| formula | symmetry | case | functional | remark | result |
|---|---|---|---|---|---|
| Ga3In2Bi5 | I-4m2 | +2.4% (100) biaxial strain, out-of-plane dimension fixed | r²SCAN | - | mean distance to the nearest neighbour 2.839 Å; shortest distance from Ga to its first shell of neighbours 2.807 Å; longest distance from Ga to its first shell of neighbours 2.831 Å |
| Mg2CdHgSe4 | Pm | - | GGA-PBEsol | - | hole mass (harmonic mean over directions) 0.445 m_e |
| InAl4As4Bi | R3m | - | HSEsol | - | calculated smallest direct gap 0.491 eV |
| FeGe | Pm-3m | - | LDA | doubtful | density of states within about 0.4 eV of the Fermi level 0.619 states/eV per atom |